Computed values

Formula & Case & Functional & Remark & Result \\
\hline
elementary step CHCHCHCHC* + * → CCHCHCHC* + H* on Ru(10-11) & - & harmonic transition-state theory on rev-vdW-DF2 & this method missed its lab check on barriers & log₁₀ of the forward rate constant kf (s⁻¹) at 200 °C 10.2; log₁₀ of the forward rate constant kf (s⁻¹) at 300 °C 10.8; log₁₀ of the forward rate constant kf (s⁻¹) at 400 °C 11.3; log10 of the reverse rate coefficient in s⁻¹ per surface site at 300 °C, for unit coverages of the reacting species 7.3 \\
*MoO2F → *MoO2 + *F on Mo(110) predosed with carbon to 7.1 atoms nm⁻² & slab cell with a surface area of 1.12 nm² & harmonic transition-state theory on r2SCAN+rVV10//rev-vdW-DF2 & the same calculation in rev-vdW-DF2 missed its lab check on clean surfaces' barriers; the surface itself rearranges; the layer has a lower arrangement that the search missed; the barrier may be too high, as the path starts above the reactants' lowest state; the search may have missed a lower arrangement of the layer; may include a further rebuilding of the surface; DFT didn't follow the whole path & log₁₀ of the forward rate constant kf (s⁻¹) at 200 °C 6.3; log₁₀ of the forward rate constant kf (s⁻¹) at 300 °C 7.3; log₁₀ of the forward rate constant kf (s⁻¹) at 400 °C 8.0 \\